Relaxed structures from a DFT study of these cases:
- the reaction Al(NH3)* + NH3(g) → Al(NH3)2* at a top Al atom (originally bonded to 6 F) on α-AlF3(01-12) at its sixfold site
- the reaction Al(NH3)2* + 3 F* → Al vacancy + AlF3(NH3)2(g) at a top Al atom (originally bonded to 6 F) on α-AlF3(01-12) at its sixfold site
- the reaction Al* + 3 F* → Al vacancy + AlF3(g) at a top Al atom (originally bonded to 6 F) on α-AlF3(01-12) at its sixfold site
- the reaction Al* + 3 F* + 2 NH3(g) → Al vacancy + AlF3(NH3)2(g) at a top Al atom (originally bonded to 6 F) on α-AlF3(01-12) at its sixfold site
- the vacancy left by removing a top Al atom (originally bonded to 6 F) and 3 F on α-AlF3(01-12) at its sixfold site
- the etch reaction AlF3(s) + 2 NH3(g) → AlF3(NH3)2(g) of bulk AlF3 (R-3c)
- a top Al atom (originally bonded to 6 F) carrying 1 NH3 on α-AlF3(01-12) at its sixfold site
- a top Al atom (originally bonded to 6 F) carrying 2 NH3 on α-AlF3(01-12) at its sixfold site

They can include metastable forms and reference structures, such as a clean host or a free molecule. Learned potentials proposed many of the starting structures, and made any amorphous part.

A slab (Al48F144H6N2), relaxed in r2SCAN+rVV10 with the first 56 atoms held:
200
Lattice="13.872 0 0 0.5614 13.8607 0 0 0 30" pbc="T T F"
F 6.68 0.451 6
F 13.616 0.451 6.001
F 3.353 3.916 6
F 10.285 3.914 6.001
F 6.958 7.379 6.001
F 13.898 7.383 6
F 3.633 10.847 6
F 10.57 10.849 6
F 1.965 0.369 7.363
F 8.901 0.369 7.363
F 3.991 1.794 7.396
F 10.927 1.794 7.397
F 5.574 3.834 7.363
F 12.509 3.834 7.362
F 0.663 5.26 7.395
F 7.6 5.259 7.396
F 2.246 7.3 7.363
F 9.181 7.299 7.362
F 4.272 8.725 7.396
F 11.207 8.725 7.395
F 5.854 10.765 7.363
F 12.791 10.765 7.363
F 0.944 12.19 7.396
F 7.88 12.19 7.396
Al 0.153 0.141 7.579
Al 7.089 0.141 7.579
Al 3.762 3.606 7.579
Al 10.697 3.606 7.58
Al 0.434 7.072 7.579
Al 7.37 7.071 7.579
Al 4.042 10.536 7.579
Al 10.978 10.537 7.579
Al 3.605 0.18 7.966
Al 10.541 0.18 7.967
Al 0.277 3.646 7.966
Al 7.214 3.645 7.967
Al 3.886 7.111 7.966
Al 10.822 7.111 7.965
Al 0.559 10.576 7.966
Al 7.494 10.576 7.966
F 6.93 1.913 8.076
F 13.866 1.913 8.076
F 2.002 3.298 8.083
F 8.938 3.297 8.086
F 3.603 5.378 8.076
F 10.539 5.378 8.075
F 5.611 6.763 8.085
F 12.546 6.763 8.082
F 7.211 8.843 8.075
F 14.147 8.843 8.077
F 2.283 10.227 8.084
F 9.219 10.228 8.083
F 3.883 12.308 8.076
F 10.819 12.308 8.077
F 5.891 13.693 8.084
F 12.827 13.693 8.084
F 4.149 3.346 9.421
F 0.813 6.802 9.419
F 7.741 6.807 9.426
F 11.334 10.244 9.432
F 4.424 10.255 9.404
F 1.092 13.756 9.438
F 8.013 13.753 9.437
F 11.069 3.37 9.456
F 3.305 0.639 9.597
F 10.248 0.591 9.622
F 6.913 4.063 9.62
F 13.842 4.063 9.615
F 3.564 7.528 9.616
F 10.509 7.501 9.627
F 7.183 10.999 9.613
F 14.11 11.007 9.607
F 2.412 10.999 10.834
F 4.578 12.415 10.839
F 11.499 12.374 10.807
F 5.478 0.62 10.896
F 12.415 0.609 10.868
F 7.598 2.022 10.945
F 2.14 4.072 10.867
F 9.076 4.075 10.941
F 4.261 5.484 10.911
F 5.721 7.534 10.892
F 12.665 7.525 10.877
F 0.959 8.948 10.858
F 7.864 8.946 10.878
F 9.335 10.981 10.94
F 0.699 2.015 10.962
F 11.204 5.469 10.987
Al 3.885 3.74 11.131
Al 0.542 7.221 11.126
Al 7.483 7.214 11.14
Al 4.152 10.676 11.103
Al 0.256 0.272 11.185
Al 7.228 0.271 11.184
Al 10.825 3.709 11.211
Al 11.106 10.68 11.164
Al 3.755 0.28 11.293
Al 0.42 3.757 11.334
Al 4.008 7.22 11.349
Al 0.696 10.68 11.329
Al 7.613 10.679 11.349
Al 10.705 0.233 11.394
Al 7.357 3.757 11.351
Al 10.952 7.212 11.373
F 2.572 13.762 11.542
F 3.511 2.039 11.599
F 10.433 2.02 11.617
F 5.594 3.438 11.618
F 12.564 3.414 11.63
F 7.085 5.522 11.603
F 14.039 5.526 11.605
F 2.255 6.898 11.622
F 9.195 6.899 11.632
F 3.753 8.982 11.607
F 10.71 8.973 11.629
F 5.849 10.346 11.587
F 12.833 10.319 11.601
F 7.345 12.435 11.608
F 14.322 12.425 11.619
F 9.478 13.788 11.592
F 3.846 11.172 12.837
F 3.56 4.15 12.901
F 7.169 7.664 12.888
F 14.097 7.72 12.867
F 10.849 11.14 12.915
F 4.254 0.03 13.016
F 6.962 0.703 12.981
F 13.814 0.686 12.964
F 10.572 4.088 12.993
F 1.167 10.402 13.036
F 11.623 13.733 13.002
F 0.867 3.588 13.058
F 7.715 3.552 13.074
F 4.37 6.928 13.076
F 11.352 6.987 13.106
F 7.883 10.36 13.071
F 2.22 1.014 13.703
F 13.014 11.121 14.235
F 4.506 9.085 14.313
F 7.849 12.525 14.288
F 1.425 12.605 14.295
F 5.678 4.18 14.421
F 12.711 4.251 14.358
F 9.325 7.613 14.437
F 2.374 7.672 14.44
Al 0.725 0.491 14.548
F 11.463 2.062 14.503
F 7.874 5.633 14.505
F 0.969 5.738 14.452
Al 7.585 7.374 14.536
Al 0.627 7.48 14.52
F 11.524 9.098 14.519
Al 4.207 10.813 14.48
Al 3.962 3.965 14.559
Al 11.259 10.836 14.589
F 5.916 11.011 14.586
Al 3.639 0.433 14.684
Al 7.051 0.368 14.717
Al 10.967 3.859 14.706
F 4.153 2.191 14.792
Al 0.56 4.032 14.814
Al 0.832 10.909 14.822
Al 7.477 3.858 14.885
Al 11.082 7.35 14.936
Al 4.148 7.389 14.891
F 9.517 10.546 14.92
Al 7.749 10.809 14.903
F 6.953 2.129 14.972
F 0.26 2.219 15.041
F 4.019 12.525 14.986
F 9.259 3.445 15.056
F 2.322 3.683 15.132
F 10.743 5.56 15.129
F 5.938 7.051 15.085
F 12.91 7.068 15.139
F 0.487 9.108 15.135
F 2.626 10.496 15.122
F 3.813 5.602 15.167
F 7.439 9.002 15.176
F 5.361 0.173 15.289
F 13.11 0.228 15.542
F 8.319 0.303 15.813
F 2.152 0.514 15.866
F 11.354 11.866 15.909
Al 12.106 1.617 16.105
F 11.463 3.298 16.411
F 0.57 11.405 16.396
H 9.803 0.689 16.47
F 7.197 4.185 16.501
F 0.288 4.279 16.483
F 10.794 7.703 16.541
F 3.892 7.842 16.477
F 7.556 11.248 16.504
H 11.464 13.388 16.634
N 10.743 0.525 16.866
H 13.782 2.865 17.401
N 13.321 1.962 17.623
H 0.172 1.262 17.768
H 10.626 0.577 17.873
H 12.847 2.098 18.51

A slab (Al48F144H6N2), relaxed in r2SCAN+rVV10 with the first 56 atoms held:
200
Lattice="13.872 0 0 0.5614 13.8607 0 0 0 30" pbc="T T F"
F 6.68 0.451 6
F 13.616 0.451 6.001
F 3.353 3.916 6
F 10.285 3.914 6.001
F 6.958 7.379 6.001
F 13.898 7.383 6
F 3.633 10.847 6
F 10.57 10.849 6
F 1.965 0.369 7.363
F 8.901 0.369 7.363
F 3.991 1.794 7.396
F 10.927 1.794 7.397
F 5.574 3.834 7.363
F 12.509 3.834 7.362
F 0.663 5.26 7.395
F 7.6 5.259 7.396
F 2.246 7.3 7.363
F 9.181 7.299 7.362
F 4.272 8.725 7.396
F 11.207 8.725 7.395
F 5.854 10.765 7.363
F 12.791 10.765 7.363
F 0.944 12.19 7.396
F 7.88 12.19 7.396
Al 0.153 0.141 7.579
Al 7.089 0.141 7.579
Al 3.762 3.606 7.579
Al 10.697 3.606 7.58
Al 0.434 7.072 7.579
Al 7.37 7.071 7.579
Al 4.042 10.536 7.579
Al 10.978 10.537 7.579
Al 3.605 0.18 7.966
Al 10.541 0.18 7.967
Al 0.277 3.646 7.966
Al 7.214 3.645 7.967
Al 3.886 7.111 7.966
Al 10.822 7.111 7.965
Al 0.559 10.576 7.966
Al 7.494 10.576 7.966
F 6.93 1.913 8.076
F 13.866 1.913 8.076
F 2.002 3.298 8.083
F 8.938 3.297 8.086
F 3.603 5.378 8.076
F 10.539 5.378 8.075
F 5.611 6.763 8.085
F 12.546 6.763 8.082
F 7.211 8.843 8.075
F 14.147 8.843 8.077
F 2.283 10.227 8.084
F 9.219 10.228 8.083
F 3.883 12.308 8.076
F 10.819 12.308 8.077
F 5.891 13.693 8.084
F 12.827 13.693 8.084
F 4.136 3.344 9.424
F 11.066 3.381 9.433
F 0.808 6.787 9.419
F 7.741 6.813 9.427
F 4.437 10.271 9.419
F 11.34 10.256 9.44
F 1.131 13.727 9.419
F 7.995 13.756 9.445
F 3.325 0.601 9.63
F 10.226 0.578 9.607
F 6.898 4.076 9.614
F 13.833 4.071 9.612
F 3.565 7.54 9.617
F 10.514 7.494 9.632
F 7.186 11.001 9.616
F 14.1 11.024 9.591
F 12.425 0.6 10.776
F 0.95 8.929 10.815
F 2.421 10.993 10.812
F 0.682 2.007 10.904
F 7.589 2.032 10.911
F 2.121 4.07 10.853
F 9.056 4.101 10.922
F 4.257 5.496 10.898
F 12.662 7.504 10.899
F 5.721 7.55 10.886
F 7.869 8.953 10.873
F 9.354 10.989 10.924
F 4.557 12.425 10.914
F 11.516 12.38 10.86
F 5.469 0.613 10.996
F 11.192 5.466 10.996
Al 0.257 0.267 11.133
Al 3.865 3.75 11.135
Al 0.542 7.2 11.126
Al 7.476 7.223 11.142
Al 4.165 10.682 11.126
Al 7.24 0.282 11.192
Al 10.804 3.717 11.18
Al 11.112 10.676 11.184
Al 0.407 3.739 11.336
Al 7.337 3.765 11.346
Al 0.707 10.66 11.274
Al 7.636 10.685 11.35
Al 3.742 0.293 11.381
Al 10.712 0.264 11.351
Al 4.014 7.223 11.354
Al 10.944 7.205 11.389
F 10.394 2.038 11.528
F 3.478 2.055 11.632
F 5.573 3.444 11.607
F 12.54 3.402 11.598
F 7.068 5.536 11.602
F 14.044 5.509 11.623
F 2.259 6.904 11.624
F 9.183 6.907 11.642
F 3.764 8.989 11.621
F 10.72 8.964 11.633
F 12.851 10.313 11.581
F 5.868 10.363 11.62
F 7.368 12.438 11.615
F 14.343 12.409 11.602
F 2.545 13.826 11.637
F 9.5 13.784 11.585
F 13.781 0.7 12.899
F 3.519 4.212 12.878
F 7.157 7.707 12.89
F 14.099 7.709 12.872
F 10.855 11.098 12.944
F 3.802 11.155 12.874
F 11.16 0.096 12.957
F 7.052 0.749 12.968
F 0.837 3.483 13.045
F 10.527 4.016 12.977
F 1.234 10.291 12.959
F 4.095 0.035 13.131
F 7.683 3.54 13.059
F 11.308 6.937 13.129
F 4.406 6.958 13.087
F 8.01 10.354 13.062
F 13.024 10.724 14.149
F 1.097 12.489 14.211
F 7.966 12.535 14.207
F 12.652 4.151 14.256
F 5.636 4.135 14.394
F 0.902 5.621 14.427
F 7.738 5.654 14.426
F 2.369 7.556 14.374
F 4.427 9.099 14.444
F 5.96 10.985 14.395
Al 0.35 0.393 14.534
F 2.071 0.563 14.487
F 4.179 2.156 14.515
Al 3.908 3.902 14.528
Al 0.631 7.346 14.506
Al 7.543 7.393 14.542
F 9.291 7.506 14.532
F 11.328 9.042 14.491
Al 4.233 10.834 14.507
Al 11.272 10.802 14.649
Al 7.235 0.385 14.683
Al 10.919 3.861 14.68
Al 0.839 10.731 14.659
Al 0.464 3.863 14.848
Al 7.411 3.889 14.882
Al 4.11 7.337 14.917
Al 7.762 10.863 14.853
Al 3.835 0.405 14.972
F 0.163 2.062 15.019
F 7.067 2.125 15.025
Al 11.062 7.315 14.98
F 11.734 12.542 14.971
F 2.279 3.586 15.114
F 9.187 3.628 15.057
F 12.896 7.088 15.132
F 2.567 10.587 15.14
F 9.565 10.769 15.088
F 5.595 0.107 15.213
F 3.802 5.548 15.154
F 10.82 5.523 15.225
F 5.908 7.133 15.154
F 0.608 9 15.185
F 7.504 9.049 15.153
F 4.122 12.446 15.176
F 11.316 2.46 15.525
F 8.555 0.265 15.709
F 13.798 13.786 15.942
F 14.145 11.378 16.23
F 14.012 4.227 16.448
F 7.438 11.314 16.434
F 7.096 4.275 16.482
F 3.751 7.755 16.498
F 11.731 10.877 16.502
Al 12.617 12.47 16.537
F 3.47 0.754 16.568
H 11.083 0.904 16.555
F 10.834 7.69 16.593
H 10.434 13.747 16.774
N 10.836 0.059 17.094
H 10.776 0.364 18.06
N 13.267 12.175 18.423
H 13.382 11.169 18.533
H 14.187 12.583 18.574
H 12.673 12.488 19.183

A slab (Al48F144H6N2), relaxed in r2SCAN+rVV10 with the first 56 atoms held:
200
Lattice="13.872 0 0 0.5614 13.8607 0 0 0 30" pbc="T T F"
F 6.68 0.451 6
F 13.616 0.451 6.001
F 3.353 3.916 6
F 10.285 3.914 6.001
F 6.958 7.379 6.001
F 13.898 7.383 6
F 3.633 10.847 6
F 10.57 10.849 6
F 1.965 0.369 7.363
F 8.901 0.369 7.363
F 3.991 1.794 7.396
F 10.927 1.794 7.397
F 5.574 3.834 7.363
F 12.509 3.834 7.362
F 0.663 5.26 7.395
F 7.6 5.259 7.396
F 2.246 7.3 7.363
F 9.181 7.299 7.362
F 4.272 8.725 7.396
F 11.207 8.725 7.395
F 5.854 10.765 7.363
F 12.791 10.765 7.363
F 0.944 12.19 7.396
F 7.88 12.19 7.396
Al 0.153 0.141 7.579
Al 7.089 0.141 7.579
Al 3.762 3.606 7.579
Al 10.697 3.606 7.58
Al 0.434 7.072 7.579
Al 7.37 7.071 7.579
Al 4.042 10.536 7.579
Al 10.978 10.537 7.579
Al 3.605 0.18 7.966
Al 10.541 0.18 7.967
Al 0.277 3.646 7.966
Al 7.214 3.645 7.967
Al 3.886 7.111 7.966
Al 10.822 7.111 7.965
Al 0.559 10.576 7.966
Al 7.494 10.576 7.966
F 6.93 1.913 8.076
F 13.866 1.913 8.076
F 2.002 3.298 8.083
F 8.938 3.297 8.086
F 3.603 5.378 8.076
F 10.539 5.378 8.075
F 5.611 6.763 8.085
F 12.546 6.763 8.082
F 7.211 8.843 8.075
F 14.147 8.843 8.077
F 2.283 10.227 8.084
F 9.219 10.228 8.083
F 3.883 12.308 8.076
F 10.819 12.308 8.077
F 5.891 13.693 8.084
F 12.827 13.693 8.084
F 4.145 3.345 9.419
F 0.809 6.809 9.416
F 7.743 6.81 9.423
F 4.434 10.257 9.405
F 11.349 10.26 9.416
F 1.092 13.746 9.419
F 11.047 3.359 9.477
F 8.03 13.762 9.483
F 3.315 0.635 9.597
F 10.207 0.601 9.618
F 6.924 4.04 9.625
F 13.843 4.059 9.616
F 3.564 7.532 9.611
F 10.501 7.518 9.619
F 7.183 11.001 9.618
F 14.096 11.008 9.603
F 12.414 0.614 10.815
F 2.411 10.998 10.825
F 4.591 12.407 10.84
F 11.496 12.404 10.827
F 5.475 0.609 10.909
F 0.706 2.014 10.919
F 2.135 4.076 10.862
F 4.264 5.483 10.895
F 5.724 7.537 10.872
F 12.659 7.541 10.857
F 0.943 8.956 10.853
F 7.878 8.952 10.887
F 9.338 10.998 10.892
F 7.607 1.999 11.015
F 9.069 4.047 10.961
F 11.198 5.479 10.965
Al 3.872 3.741 11.135
Al 0.536 7.218 11.13
Al 7.477 7.215 11.139
Al 4.157 10.672 11.106
Al 11.097 10.673 11.126
Al 0.28 0.281 11.159
Al 7.206 0.269 11.241
Al 3.75 0.275 11.302
Al 10.733 0.264 11.318
Al 10.828 3.734 11.25
Al 4.008 7.214 11.345
Al 0.697 10.683 11.32
Al 0.422 3.755 11.357
Al 7.342 3.759 11.362
Al 10.951 7.217 11.36
Al 7.623 10.672 11.357
F 2.571 13.736 11.509
F 3.504 2.033 11.595
F 5.585 3.431 11.602
F 12.558 3.397 11.614
F 7.082 5.523 11.598
F 14.025 5.527 11.594
F 2.254 6.902 11.609
F 9.191 6.904 11.619
F 3.761 8.981 11.595
F 10.696 8.992 11.608
F 5.868 10.35 11.61
F 12.812 10.351 11.604
F 7.382 12.428 11.636
F 14.304 12.432 11.591
F 10.444 1.996 11.659
F 9.521 13.806 11.696
F 3.838 11.152 12.828
F 13.803 0.695 12.893
F 3.558 4.163 12.89
F 7.151 7.681 12.875
F 14.095 7.721 12.858
F 10.791 11.201 12.859
F 4.213 0.007 13.021
F 10.571 4.103 13.001
F 1.139 10.411 13.026
F 11.836 13.764 13.002
F 6.85 0.639 13.059
F 7.672 3.533 13.077
F 0.852 3.558 13.058
F 4.386 6.929 13.061
F 11.36 7.021 13.071
F 7.968 10.412 13.095
F 2.161 0.992 13.656
H 9.168 1.574 13.865
H 9.541 13.786 13.855
F 11.461 2.108 14.326
F 12.705 4.269 14.325
F 4.527 9.084 14.293
F 12.987 11.094 14.277
F 1.418 12.592 14.269
N 9.317 0.719 14.388
F 5.65 4.163 14.431
F 0.95 5.713 14.411
F 9.308 7.642 14.367
F 2.376 7.661 14.399
F 11.476 9.144 14.43
F 7.878 12.563 14.396
Al 0.66 0.513 14.539
F 7.849 5.641 14.47
Al 0.626 7.433 14.516
Al 7.579 7.377 14.524
Al 4.209 10.8 14.476
Al 11.243 10.865 14.493
Al 3.921 3.96 14.562
F 5.931 11.033 14.55
Al 3.519 0.423 14.676
F 4.105 2.175 14.713
Al 11.187 0.414 14.814
Al 11.007 3.878 14.793
Al 0.862 10.887 14.823
Al 6.83 0.362 14.888
Al 7.448 3.884 14.896
Al 0.503 3.976 14.897
Al 4.136 7.387 14.884
Al 11.066 7.358 14.903
Al 7.743 10.809 14.944
F 6.927 2.125 14.984
F 9.209 3.443 14.984
F 3.968 12.486 14.957
F 0.291 2.163 15.057
F 2.307 3.686 15.143
F 10.688 5.62 15.054
F 5.938 7.075 15.088
F 12.88 7.1 15.109
F 0.496 9.089 15.107
F 2.624 10.458 15.112
F 9.581 10.66 15.05
F 12.9 0.066 15.163
F 3.812 5.612 15.15
F 7.465 9.018 15.155
F 11.252 12.502 15.182
H 8.864 0.77 15.309
F 5.171 0.159 15.368
F 2.094 0.464 15.827
F 7.673 0.227 16.356
F 11.295 3.485 16.419
F 0.511 11.396 16.372
F 7.176 4.219 16.502
F 0.268 4.371 16.495
F 10.749 7.831 16.469
F 3.88 7.881 16.453
F 7.51 11.181 16.545
N 10.937 0.836 16.738
H 11.067 1.859 16.861
H 10.033 0.592 17.141
H 11.635 0.373 17.314
